r2SCAN meta-GGA gives a Ga atom (neighbours O at 1.82, 1.89 and 1.92 Å; nearest metal Ga at 3.02 Å; 1.72 Å from the defect) with the most spin in its sphere at an O vacancy (charge +1; the missing O was bonded to 3 Ga; nearest metals Ga at 1.7 Å, Ga at 2.0 Å, Ga at 2.3 Å, Ga at 3.1 Å and Ga at 3.2 Å) in a-Ga$_{2}$O$_{3}$ (remark: not checked against measurements; a learned potential made the glass; this method's Ga and In couplings were 30 to 70% too small in two measured radicals; the isotropic part lacks core polarization; this form is never the stable one in HSE06) an isotropic hyperfine coupling a$_{iso}$ of gallium-69 of 3149 MHz, a ⁶⁹Ga hyperfine tensor principal component with the smallest absolute value of 3072 MHz, a principal ⁶⁹Ga HFCC (middle in magnitude) of 3074 MHz and a largest-magnitude principal component of the gallium-69 hyperfine interaction of 3301 MHz.
HSE06 on r2SCAN geometries gives a Ga atom (neighbours O at 1.81, 1.91 and 1.92 Å; nearest metal Zn at 2.75 Å; 1.82 Å from the defect) with the most spin in its sphere at an O vacancy (charge +1; the missing O was bonded to 2 Ga and 1 Zn; nearest metals Ga at 1.8 Å, Ga at 1.8 Å, Zn at 2.1 Å, Zn at 2.9 Å and Zn at 3.6 Å) in amorphous InGaZnO4 of low density (5.24 g/cm³) (remark: not checked against measurements; a learned potential made the glass; the structure isn't a minimum in HSE06; this method's Ga and In couplings were 30 to 70% too small in two measured radicals; the isotropic part lacks core polarization; this form is never the stable one in HSE06) an isotropic hyperfine coupling a$_{iso}$ of gallium-69 of 2597 MHz, a ⁶⁹Ga hyperfine tensor principal component with the smallest absolute value of 2516 MHz, a principal ⁶⁹Ga HFCC (middle in magnitude) of 2517 MHz and a largest-magnitude principal component of the gallium-69 hyperfine interaction of 2759 MHz.